Computed values

formula; system; functional; remark; difference of the Zr 3d binding energy from that of gaseous ZrF4 (the solid's counted from the Fermi level, and the gas's from the vacuum level) [eV]
m-ZrO2(010) with TiN(001) top and bottom electrodes and 5.5 additional O atoms per nm²; "Zr atom (bonded to 8 O at 2.10 to 2.53 Å; bonded to the added O; 2.9 Å into the monoclinic ZrO2(010) from the electrode's outer plane) at interstitial O (2.5 Å into the monoclinic ZrO2(010) from the electrode's outer plane) in a stack"; PBEsol ΔSCF on r²SCAN geometries; "atoms' shifts narrowly missed their lab check; one small model of the interface; includes a wider rearrangement of the stack; atoms move off their sites; a final state screened by an electron from the metal, up to 1 eV under the poorly screened one; the oxide's binding energies are probably too high"; -8.79